With r2SCAN, we obtain for double perovskite Ba2O6SbY in Fm-3m an averaged Ba self-IFC of 89 N/m, an averaged Y self-IFC of 270 N/m, an averaged Sb self-IFC of 588 N/m and an averaged O self-IFC of 176 N/m.

Calculations on Ba3MgRh2O9 in P63/mmc with r2SCAN yield an averaged Ba self-IFC of 84 N/m, an averaged Mg self-IFC of 136 N/m, an averaged Rh self-IFC of 565 N/m and an averaged O self-IFC of 162 N/m.

With r2SCAN+rVV10, we obtain for BaSrMgBi2 in Cmc21 an averaged Ba self-IFC of 46 N/m, an averaged Sr self-IFC of 66 N/m, an averaged Mg self-IFC of 59 N/m and an averaged Bi self-IFC of 72 N/m.

Calculations on LaP3Si in P21/c with r2SCAN yield an averaged La self-IFC of 105 N/m, an averaged Si self-IFC of 241 N/m and an averaged P self-IFC of 165 N/m.

With r2SCAN, we obtain for CoMnSiTi in F-43m an averaged Ti self-IFC of 251 N/m, an averaged Mn self-IFC of 266 N/m, an averaged Co self-IFC of 217 N/m and an averaged Si self-IFC of 189 N/m.

Calculations on ZnHfN2 in P3m1 with r2SCAN yield an averaged Zn self-IFC of 133 N/m, an averaged Hf self-IFC of 297 N/m and an averaged N self-IFC of 230 N/m.

With r2SCAN, we obtain for infinite-layer CaCuO2 an averaged Ca self-IFC of 115 N/m, an averaged Cu self-IFC of 240 N/m and an averaged O self-IFC of 149 N/m.

Calculations on Fe3SiZr2 in P63/mmc with r2SCAN yield an averaged Zr self-IFC of 162 N/m, an averaged Fe self-IFC of 171 N/m and an averaged Si self-IFC of 152 N/m.

With r2SCAN, we obtain for GaMg2N4Sb in Pmn21 an averaged Mg self-IFC of 184 N/m, an averaged Ga self-IFC of 272 N/m, an averaged Sb self-IFC of 491 N/m and an averaged N self-IFC of 263 N/m.

With r2SCAN, we obtain for AuFO in R-3 an averaged Au self-IFC of 510 N/m, an averaged O self-IFC of 291 N/m and an averaged F self-IFC of 137 N/m.

Calculations on scandium(III) telluride in P-31c with r2SCAN+rVV10 yield an averaged Sc self-IFC of 100 N/m and an averaged Te self-IFC of 91 N/m.

Calculations on InN4PZn2 in Pmn21 with r2SCAN yield an averaged Zn self-IFC of 164 N/m, an averaged In self-IFC of 244 N/m, an averaged P self-IFC of 667 N/m and an averaged N self-IFC of 329 N/m.

With r2SCAN+rVV10, we obtain for AsSbSnZn in I212121 an averaged Zn self-IFC of 95 N/m, an averaged Sn self-IFC of 151 N/m, an averaged Sb self-IFC of 144 N/m and an averaged As self-IFC of 139 N/m.

Calculations on Ca2SnSe3 in P-3m1 with r2SCAN+rVV10 yield an averaged Ca self-IFC of 77 N/m, an averaged Sn self-IFC of 50 N/m and an averaged Se self-IFC of 73 N/m.

Calculations on cubic spinel Zn2GeO4 in Fd-3m with r2SCAN yield an averaged Zn self-IFC of 151 N/m, an averaged Ge self-IFC of 505 N/m and an averaged O self-IFC of 222 N/m.

Calculations on strontium nickel tungstate in I4/m with r2SCAN+U yield an averaged Sr self-IFC of 100 N/m, an averaged Ni self-IFC of 195 N/m, an averaged W self-IFC of 650 N/m and an averaged O self-IFC of 210 N/m.